Computed values

Crystal; System; Theory; Remark; Result
(2×1)-reconstructed Si0.5Ge0.5(100) surface with each dimer atom terminated by one hydrogen atom; etch step (*Ge)(*GeH)(*Si)SiH + H2O2(g) → (*GeH)(*Si)SiH(OH) + *Ge(OH) (H2O2 breaking the Si-Ge back bond), Si site, nearest neighbors before the step: H 1.49 Å, Si 2.36 Å, Ge 2.40 Å, Ge 2.45 Å, bond broken: 2.40 Å, cell area: 1.22 nm²; RPBE//r²SCAN+rVV10; "not checked against measurements; one random arrangement of the alloy"; relative energy of the product (separated reactants = 0) -2.79 eV
Si3H8* → SiH3SiH2* + SiH3* on tetragonal MoSi2(112) (Si-terminated) with 14.5 F/nm² preadsorbed; lateral cell area: 1.24 nm²; rev-vdW-DF2; "not checked against measurements; the surface itself rearranges; the layer rearranges into a lower form than its reference; the layer rearranges into a higher form than its reference, and a lower one may exist; an adsorbed state may be short-lived; the layer has a lower arrangement that the search missed; may include a further rebuilding of the surface"; reaction energy for separately adsorbed reactants and products 0.70 eV
ZnSnO3 in non-crystalline form; reaction Sn-O + H2O → Sn-OH + H-O of one molecule with one Sn-O bond, at one 2.15 Å bond between the attacked Sn (bonded to 6 O) and the leaving O (bonded to 2 Sn and 1 Zn, at 102° and 103° to the bond), selected for its low transition state; PBE0-D3(BJ) on r²SCAN+rVV10 geometries; "the same calculation in r2SCAN+rVV10 missed its lab check on reaction energies; a learned potential made the glass; other bonds change too; the search is unsure in glasses with a metal; the attacked bond doesn't fully break"; reaction energy ΔE referenced to the isolated molecule and the bare glass, negative if favorable -0.09 eV
amorphous InGaZnO4; reaction In-O + H2 → In-H + H-O of one molecule with one In-O bond, at one 2.26 Å bond picked as typical, with the attacked In bonded to 6 O, and the leaving O to 2 Zn and 2 In at angles of 90°, 99° and 132° to the bond; PBE0-D3(BJ) on r²SCAN+rVV10 geometries; "the same calculation in r2SCAN+rVV10 missed its lab check on reaction energies; a learned potential made the glass; other bonds change too; the search is unsure in glasses with a metal; reducing the cations instead may be far more favourable"; reaction energy ΔE referenced to the isolated molecule and the bare glass, negative if favorable 0.94 eV
LaAlO3 in non-crystalline form; reaction Al-O + NH3 → Al-NH2 + H-O of one molecule with one Al-O bond, attack on Al with 4 O ligands, at one bond of length 1.78 Å selected for a low TS, leaving O attached to 2 Al and 2 La at 99°, 109° and 136° relative to the bond; r²SCAN on r²SCAN+rVV10 geometries; "the same calculation in r2SCAN+rVV10 missed its lab check on reaction energies; a learned potential made the glass; other bonds change too; the search is unsure in glasses with a metal; includes a lasting rearrangement of the glass"; reaction energy ΔE referenced to the isolated molecule and the bare glass, negative if favorable 0.59 eV
elementary step Ir(CH2CHCHCH2)* + * → Ir* + CH2CHCHCH2* on Ir(100); -; RPBE//rev-vdW-DF2; this method puts whole depositions too far uphill; reaction energy for separately adsorbed reactants and products 0.10 eV
amorphous GeS2; reaction S-S + HCl → S-Cl + H-S of one molecule with one S-S bond, at one 2.06 Å bond picked as typical, with the attacked S bonded to 1 S and 1 Ge, and the leaving S to 1 S and 1 Ge at an angle of 94° to the bond; rev-vdW-DF2 on r²SCAN+rVV10 geometries; "the same calculation in r2SCAN+rVV10 missed its lab check on reaction energies; a learned potential made the glass"; reaction energy ΔE referenced to the isolated molecule and the bare glass, negative if favorable 0.24 eV
Si-rich hydrogenated amorphous silicon nitride (a-SiN:H, 13 at.% H, Si52N56H16 supercell); reaction Si-H + H2 → Si-H + H2 of one molecule with one Si-H bond, one representative 1.48 Å bond, attacked Si coordinated by 1 H and 3 N, leaving H by 1 Si; PBE0-D3(BJ) on r²SCAN+rVV10 geometries; "the same calculation in r2SCAN+rVV10 missed its lab check on reaction energies; the glass is a bond-switching model; an exchange, so it measures only a rearrangement of the glass"; E_products − E_reactants (free molecule and empty glass as reactants, byproduct removed to the gas phase) 0.00 eV
otherwise uncovered germanium (001) surface with 2×1 periodicity; reaction CH3* + H* → CH4(g) (recombinative desorption) at neighbouring atoms of two dimers in one row (Ge-CH3 and Ge-H), lateral cell area of 2.56 nm²; RPBE//r²SCAN+rVV10; not checked against measurements; "ΔE to the non-interacting products (reaction energy) 0.00 eV; reaction energy to the adsorbed products, before desorption 0.30 eV; energy needed to release the adsorbed product into the gas phase -0.30 eV"
amorphous SiO2 (low density); reaction Si-O + HCl → Si-Cl + H-O of one molecule with one Si-O bond, search over bonds of this kind, lowest result; rev-vdW-DF2 on r²SCAN+rVV10 geometries; "the same calculation in r2SCAN+rVV10 missed its lab check on reaction energies; the glass is a bond-switching model"; reaction energy ΔE referenced to the isolated molecule and the bare glass, negative if favorable -0.08 eV
MgF2(110); ligand transfer F* + TiCl4 → Cl* + TiFCl3, which hands Cl to a top Mg atom (originally bonded to 5 F), 1.58 nm² cell; rev-vdW-DF2//r²SCAN+rVV10; "not checked against measurements; the ligand ends on another atom"; reaction energy from the separated reactants to the separated products 0.21 eV
dissociation of adsorbed CHCHCCH(O)CH2CH2CC into adsorbed CHCHCCH(O)CH2CHCC and H on Rh(100); -; rev-vdW-DF2; not checked against measurements; reaction energy for separately adsorbed reactants and products 0.58 eV
Hf2Si2O5N2 in non-crystalline form; reaction Si-O + NH3 → Si-NH2 + H-O of one molecule with one Si-O bond, one typical site, d(Si–O) = 1.6 Å, attacked Si bound to 2 O + 2 N, leaving O to 1 Si + 2 Hf, ∠(attacked–leaving–neighbor) = 94°, 154°; r²SCAN+rVV10; "this method missed its lab check on reaction energies; a learned potential made the glass; other bonds change too; the search is unsure in glasses with a metal"; reaction energy ΔE referenced to the isolated molecule and the bare glass, negative if favorable 0.85 eV
clean Al-adatom AlN(000-1)-(2×2) surface; "reaction Si2H6(g) → SiH3* + SiH3* (dissociative adsorption; SiH3 goes to the N rest atom and SiH3 to the Al adatom) at an adatom and the nearest rest atom (bare Al and bare N), lateral cell area of 1.00 nm²"; ωB97M-V//r²SCAN+rVV10; not checked against measurements; product energy referenced to the separated reactants -3.46 eV
cleavage of hydrogen from surface-bound CHOH, with COH and H both staying adsorbed, on Ni2Al3(10-11) terminated by aluminum; -; optB88-vdW//rev-vdW-DF2; not checked against measurements; reaction energy for separately adsorbed reactants and products 0.07 eV
reaction Cu(vtms)* → Cu* + vtms* on Al/Cu-terminated η2-CuAl(001) (axes b < c < a); vtms: vinyltrimethylsilane, SiC5H12; r²SCAN+rVV10//rev-vdW-DF2; this method puts whole depositions too far uphill; reaction energy for separately adsorbed reactants and products 0.25 eV